## Si-Si bond scission in adsorbed Si2 to give 2 Si* on Mo(110)
RPBE//rev-vdW-DF2 results
remark: the saddle is mainly another motion than the bond's breaking
forward barrier E_a,fwd, referenced to the adsorbed reactant: 0.70 eV

## reaction Ru(CH3NC(CH3)NCH2)(Me-amd)* → Ru(Me-amd)* + CH3NC(CH3)NCH2* on Ru(10-11), Me-amd: N,N'-dimethylacetamidinate
optB88-vdW//rev-vdW-DF2 results
remark: the same calculation in rev-vdW-DF2 missed its lab check; the barrier may be too low, as DFT didn't follow the whole path
forward barrier E_a,fwd, referenced to the adsorbed reactant: 1.09 eV